Simulation summary

Zr2RhIrBi2 (space group #6); r2SCAN shifted to the HSE06 gap; theoretical onset above band gap: 0.04 eV; onset of direct absorption at 10 per μm: 2.05 eV; direct absorption at 589 nm: 11 per μm; efficiency of an ideal solar cell 0.5 μm thick by direct absorption: 31.4 %
La2IrAgIn (space group #11); DFT (r2SCAN); unscreened plasma energy of free electrons: 2.60 eV; least unscreened plasma energy over polarisations: 2.04 eV; lowest plasmon: 12.20 eV; sunlight absorbed by an opaque piece: 44 %; daylight through a 10 nm film: 28 %; width of hyperbolic range: 0.00 eV
ordered Ta0.5Nb0.5RhSn (space group #6); r2SCAN shifted to the HSE06 gap; theoretical onset above band gap: 0.34 eV; onset of direct absorption at 10 per μm: 2.12 eV; direct absorption at 589 nm: 9.4 per μm; efficiency of an ideal solar cell 0.5 μm thick by direct absorption: 21.5 %
FeNi14Al (space group #38); DFT (r2SCAN); formation energy: -0.07 eV per atom